| compound | symmetry | case | theory | result |
|---|---|---|---|---|
| alpha-SnO | P4/nmm | Y on Sn's site next to a vacancy of Sn, charge -1, atom: Y with 5 O at 2.18 to 2.28 Å, part of the defect | DFT-r2SCAN | Y Bader charge q (ground state) 2.17 e |
| cubic Y2O3 | Ia-3 | N on O's site next to Si on Y's site, charge -2, on the Y site with 6 O at 2.25 to 2.33 Å | DFT-r2SCAN | Bader effective charge of an individual Y atom at a distance of 3.5 Å from the defect center 2.12 e; Bader effective charge of an individual Y atom at a distance of 3.6 Å from the defect center 2.14 e; Bader effective charge of an individual O atom at a distance of 3.6 Å from the defect center -1.43 e; Bader effective charge of an individual O atom at a distance of 3.8 Å from the defect center -1.47 e; Bader effective charge of an individual Y atom at a distance of 4.0 Å from the defect center 2.20 e; Bader effective charge of an individual O atom at a distance of 4.0 Å from the defect center -1.47 e |